Simulation summary

## Be2HgZnSe4 (space group Cm), +5.4% shear strain between [100] and [010]
r2SCAN results
softest optical mode frequency at q = 0 (negative if unstable): 28.99 1/cm
ε∞ (isotropic average): 6.874
isotropically averaged refractive index n(λ → ∞): 2.622

## Au-Cu-Zn compound AuCu6Zn (space group No. 123), on the lattice of NiCu6Zn
r2SCAN results
bulk resistivity at room temperature: 2.8 μΩ-cm